DFT results

Formula, System, Method, Remark, Result
aqueous Si–Si hydrolysis of the silicon model cluster SiH2(OH)–Si(SiH3)3, "adduct-free direct route in pure H₂O, 3 explicit waters in addition to the reactants", B3LYP-D4/C-PCM, this method missed its lab check, ΔG(lower → upper point) at T = 25 °C using the barrier-determining pair from ωB97M-V 93.9 kJ mol⁻¹
gas-phase dissociative ionization e⁻ + Ru(acac)2(CO) → Ru(acac)2⁺ + CO + 2 e⁻, acac: acetylacetonato, B2GP-PLYP-D3(BJ)//ωB97X-D3(BJ), not checked against measurements, thermodynamic threshold (T = 0 K) 8.41 eV